Simulation summary

crystal, symmetry, system, expt., theory, result
MoHfS4, -, "isolated sheet, strained +0.75% along both in-plane axes", -, rev-vdW-DF2, work function φ 6.37 eV
stranskiite (Zn2CuAs2O8), -, "under biaxial strain of +2.25% in the (010) plane, other dimensions fixed", -, MACE-MPA-0 (machine-learned potential), strain energy E_s 6.153 meV atom⁻¹; mean in-plane stress (negative in compression) 3.201 GPa
Mo2W3Ta, "Cm, monoclinic", -2% [010] uniaxial strain, -, CHGNet 0.3.0 (machine-learned potential), "strain energy E_s 2.408 meV atom⁻¹; σ (uniaxial, tension positive) -2.433 GPa"
Mg3Se2Te, "P3m1, trigonal", -, -, r2SCAN meta-GGA, atomic volume 28.6 Å³ per atom
chalcopyrite ZnSnP2, I-42d, +2.4% biaxial strain in the (100) plane, -, PET-OMAD-S+D3(BJ) (machine-learned potential), strain energy E_s 7.115 meV atom⁻¹; mean in-plane stress (negative in compression) 2.153 GPa
TaNb2VO10, Pm, -, -, DFT-LDA, hole effective mass (harmonic mean over directions) 2.248 m0
PbBaAsBr, "Pmm2, orthorhombic", -, -, HSE06@PBE, calculated E_g^dir 1.605 eV
MgCd2ZnS4, P3m1, +1.6% uniaxial strain along [11-20], -, GGA-PBEsol, m_e* 0.17 m0
InScN2, "R-3m, rhombohedral", "under biaxial strain of +2% in the (10-10) plane, other dimensions fixed", -, GGA-PBE, wavenumber of the lowest-lying optical phonon at the Brillouin zone centre (negative if imaginary) 100.8 cm-1
MoW3Se4Te3S, "Pm, monoclinic", shear strain of +3.38% between the [100] and [010] directions, -, HSE06 hybrid DFT, calculated E_g^dir 1.249 eV
ZrHfMg2O6, "P4/mmm, tetragonal", -, -, r2SCAN meta-GGA, calculated electronic band gap 1.44 eV
RuPC, "Pmm2, orthorhombic", -, -, GGA-PBEsol, "near-Fermi-level density of states (DOS, window half-width ≈ 0.2 eV) 0.459 states/eV per atom"
akimotoite (magnesium metasilicate), -, -, "MgSiO3 (enstatite, Pbca): band gap 8.8 eV (300 K, normal-incidence specular reflectance)", PBE+D3, calculated E_g^dir 6.385 eV
CdTi2P2, "P4mm, tetragonal", at 10 GPa, -, GGA-PBEsol, "near-Fermi-level density of states (DOS, window half-width ≈ 0.2 eV) 0.872 states/eV per atom"
CrCaF4, "I4/mcm, tetragonal", ferromagnetically ordered, -, AM05+U, magnetic moment 0.67 μB per atom
Ti4ZrN5, "I4/m, tetragonal", "[100] axis strained by -4.5%, remaining dimensions unchanged", -, MACE-MPA-0 (machine-learned potential), "strain energy E_s 35.66 meV atom⁻¹; σ (uniaxial, tension positive) -27.09 GPa"